DFT (r2SCAN) predicts that neutral H in an interstitial position (H_i) in Zn3Sr4Si [Pmm2, No. 25] (32-atom cell) has a largest displacement of a host atom of 0.186 Å.
DFT (PBEsol) gives NaAgGa2S4 [I-4] a calculated max. energy gap near E_F of 1.576 eV and a calculated gap between the highest occupied and lowest unoccupied levels of 1.576 eV.
DFT (r2SCAN) predicts that a Sc-for-Ta substitution (ScTa) in FeTaAs [Pnma, No. 62] (1 in 8) has a length of lattice vector a of 6.265 Å, a lattice parameter b of 3.751 Å, a c of 7.036 Å, an average distance from the dopant site to its 11 nearest neighbors of 2.782 Å and a relative change in volume per atom of 0.816 %.
DFT (PBEsol) gives a neutral P vacancy (VP) (next to 3 Al and 1 In) in Al5InP2Sb4 [P1, No. 1] (36-atom cell) a calculated gap between the highest occupied and lowest unoccupied levels of 0.000 eV.
hybrid DFT (HSE06) predicts that a (100) slab of In2Pd [I4/mcm, No. 140] (6.5 Å film) (remark: doubtful: it includes the strain energy of another functional's geometry) has a surface energy per unit area of 0.88 J/m².
TPSS gives Hf substituting for Zn in chalcopyrite ZnSiP2 [I-42d] (1 in 8) (remark: doubtful) a net spin magnetization integrated over the cell of 0.316 μ_B and a maximum site-projected spin moment of 0.119 μ_B.
DFT (r2SCAN) gives a (10-10) slab of CuScGe [P-62m, No. 189] (5.6 Å film) a work function of 3.29 eV.
DFT (PBEsol) predicts that a thin (10-10)-oriented layer of SnAgY (about 8 Å thick, with Zn for the outermost Ag) has a work function of 4.58 eV.